alpha-quartz SiO2, B interstitial, net charge +3 e by r²SCAN (remark: such values missed their lab check) -> O 1s ΔBE (initial state, defective minus perfect crystal, 4-atom average at 1.5 Å from the defect center) 5.45 eV, O 1s ΔBE (initial state, defective minus perfect crystal, 2-atom average at 3.2 Å from the defect center) 2.71 eV, O 1s binding energy shift from the defect-free crystal in the initial-state approximation, for one atom 3.4 Å from the defect centre (lower value of 2 site types at this distance) 2.60 eV, average initial-state O 1s core-level shift (CLS, binding-energy scale) from pristine bulk for 2 atoms in the shell 3.4 Å from the defect center, higher in value of the shell's 2 environments 3.21 eV, defect-induced change in the 1s binding energy of one oxygen atom 3.5 Å from the center of the defect (initial-state model, relative to the perfect crystal) 3.26 eV
cubic Sc2O3, N incorporated on the O sublattice complexed with an O-site vacancy, net charge +1 e by r²SCAN (remark: such values missed their lab check) -> defect-induced change in the 1s binding energy of one oxygen atom 3.0 Å from the center of the defect (initial-state model, relative to the perfect crystal) 0.47 eV, defect-induced change in the 1s binding energy of one oxygen atom 3.1 Å from the center of the defect (initial-state model, relative to the perfect crystal) 0.51 eV, O 1s binding energy shift from the defect-free crystal in the initial-state approximation, for one atom 3.4 Å from the defect centre (lower value of 2 site types at this distance) 0.10 eV, initial-state O 1s core-level binding energy shift relative to the pristine crystal for an atom 3.4 Å from the defect center (higher value of 2 inequivalent site types at that distance) 0.34 eV, defect-induced change in the 1s binding energy of one oxygen atom 3.7 Å from the center of the defect (initial-state model, relative to the perfect crystal) 0.54 eV, defect-induced change in the 1s binding energy of one oxygen atom 3.8 Å from the center of the defect (initial-state model, relative to the perfect crystal) 0.44 eV